Computed values

SevenNet-l3i5 (machine-learned potential) gives KLaHf2Se6 (space group P4/mmm) a lowest zone-center optical phonon frequency (negative if imaginary) of -68.08 cm^-1. PBEsol predicts that an isolated sheet of WSSe (-2.4% equibiaxial in-plane strain) has a lowest zone-center optical phonon frequency (negative if imaginary) of 203.8 cm^-1. PET-OMAD-S+D3(BJ) (machine-learned potential) gives BiSbSe3 (space group R3m) a lowest zone-center optical phonon frequency (negative if imaginary) of 52.42 cm^-1. Stillinger-Weber (force field) predicts that zinc-blende ZnSe (space group F-43m) (+3% biaxial strain in the (001) plane, other dimensions held) has a lowest zone-center optical phonon frequency (negative if imaginary) of 318.4 cm^-1.